Within DFT-r2SCAN, the (102) surface of LaRhAl6 (space group P4/mmm) (ending in Al over 2 Al) is found to have an E_surf of 1.2 J/m2.
Within DFT-r2SCAN, the Zn3Pt4Mn (001) surface (space group I4/mmm, tetragonal) (top layer a half layer of Zn, then 2 Pt) is found to have an E_surf of 1.8 J/m2.
Within DFT-r2SCAN, the SnSr (010) surface (space group Cmcm, orthorhombic) (top layer Sr, then Sn) is found to have an E_surf of 0.4 J/m2.
Within DFT-r2SCAN, the Ag3AsSe3 (11-20) surface (space group R3c, rhombohedral) (top layer Se, then a half layer of As and Ag) is found to have an E_surf of 0.3 J/m2.
Within r2SCAN+rVV10, the YNa3Br6 (10-1) surface (space group P21/c, monoclinic) (top layer Br, then Br) is found to have an E_surf of 0.3 J/m2.
The (100) surface of Ba2W3O10 (space group C2/m) (ending in half a plane of O over O) was studied in r2SCAN+U, where its E_surf equals 0.7 J/m2.
Within r2SCAN+rVV10, the Th3P4-type La3Te4 (100) surface (top layer a half layer of La, then 2 Te) is found to have an E_surf of 0.8 J/m2.
Within DFT-r2SCAN, the La2O2CN2 (0001) surface (space group P-3m1, trigonal) (top layer O, then La) is found to have an E_surf of 0.9 J/m2.
the CuB2F8 (110) surface (space group C2/m, monoclinic) (top layer F, then F and B) was studied in r2SCAN+rVV10, where its E_surf equals 0.1 J/m2.
Within DFT-r2SCAN, the ZnSr2O3 (100) surface (space group Pnma, orthorhombic) (top layer O, then Sr) is found to have an E_surf of 1.2 J/m2.
Within r2SCAN+rVV10, the (001) surface of InTeS (space group P21/c) (ending in InTeS over InTeS) is found to have an E_surf of 0.4 J/m2.
the CoMg5O6 (131) surface (space group C2/m, monoclinic) (top layer CoMg5O6, then CoMg5O6) was studied in r2SCAN+U, where its E_surf equals 1.1 J/m2.
Within r2SCAN+rVV10, the (100) surface of ZnIn2Se4 (space group I-4) (ending in Se over Se and ZnIn2) is found to have an E_surf of 0.6 J/m2.
the WZn2O4 (24-1) surface (space group C2/c, monoclinic) (top layer a half layer of O, then Zn, ZnWO2, a half layer of O and 2 O) was studied in r2SCAN+U, where its E_surf equals 0.4 J/m2.
the DyP5 (10-2) surface (space group P21/m, monoclinic) (top layer a half layer of P, then DyP2) was studied in DFT-r2SCAN, where its E_surf equals 0.9 J/m2.
Within DFT-r2SCAN, the WNbLiO6 (110) surface (space group P-421m, tetragonal) (top layer O, then 2 O) is found to have an E_surf of 0.8 J/m2.
Within DFT-r2SCAN, the Heusler GaVFe2 (110) surface (top layer GaVFe2, then GaVFe2) is found to have an E_surf of 2.2 J/m2.
the V2FeAgO7 (010) surface (space group P-1, triclinic) (top layer O, then AgFeO2, O and O) was studied in r2SCAN+U, where its E_surf equals 0.4 J/m2.
Within r2SCAN+rVV10, the (111) surface of vacancy-ordered double perovskite Rb2ZrCl6 (space group Fm-3m) (ending in RbCl3 over Zr) is found to have an E_surf of 0.1 J/m2.
Within DFT-r2SCAN, the AlB2-type MgB2 (10-11) surface (space group P6/mmm, hexagonal) (top layer B, then Mg) is found to have an E_surf of 1.9 J/m2.
the V3La5O7S6 (011) surface (space group Pmmn, orthorhombic) (top layer LaOS, then O) was studied in DFT-r2SCAN, where its E_surf equals 0.9 J/m2.
the Fe4SrBaO8 (0001) surface (space group P-31m, trigonal) (top layer a half layer of BaO2, then 2 Fe) was studied in r2SCAN+U, where its E_surf equals 1.3 J/m2.
the CrCs2H4F10 (011) surface (space group P21/c, monoclinic) (top layer HF (out of HF2), then F (out of HF2) and CsH2F) was studied in r2SCAN+U, where its E_surf equals 0.1 J/m2.
Within DFT-r2SCAN, the Au2Zr (110) surface (space group I4/mmm, tetragonal) (top layer Au2Zr, then Au2Zr) is found to have an E_surf of 1.2 J/m2.
the Ti3P (001) surface (space group P42/n, tetragonal) (top layer Ti (out of TiP), then P (out of TiP) and Ti) was studied in DFT-r2SCAN, where its E_surf equals 2.1 J/m2.
Within DFT-r2SCAN, the (101) surface of stannite Cu2CdSnSe4 (space group I-42m) (ending in half a plane of Cd over Se) is found to have an E_surf of 0.5 J/m2.
the ordered Ba0.25Sr0.75S (110) surface (space group P4/mmm, tetragonal) (top layer BaSr3S4, then BaSr3S4) was studied in r2SCAN+rVV10, where its E_surf equals 0.5 J/m2.
Within DFT-r2SCAN, the (10-11) surface of NdGa2 (space group P6/mmm) (ending in Ga over Nd) is found to have an E_surf of 1.1 J/m2.
the Al4ZnO7 (201) surface (space group C2/c, monoclinic) (top layer Al, then O, Al and 2 O) was studied in DFT-r2SCAN, where its E_surf equals 1.3 J/m2.
Within DFT-r2SCAN, the CoVSi (001) surface (space group Pnma, orthorhombic) (top layer V, then Si) is found to have an E_surf of 2.9 J/m2.
The (010) surface of Ba4ErRu3O12 (space group Cm) (ending in half a plane of O over half a plane of O and Ba4ErRu3O4) was studied in DFT-r2SCAN, where its E_surf equals 1.3 J/m2.
The (001) surface of CsMnF4 (space group P4/n) (ending in half a plane of Cs over Cs) was studied in r2SCAN+U, where its E_surf equals 0.3 J/m2.